Within PBEsol, Al2In3PN3As (Pm) is found to have a formation energy from the elements of -0.22 eV/atom.